DFT results

the gas-phase EI fragmentation AsO$_{2}$I + e⁻ → [AsOI]⁺ + O + 2e⁻ was studied in ωB97M-V//ωB97X-D3(BJ) (remark: not checked against measurements), where its thermochemical threshold at 0 K equals 12.29 eV.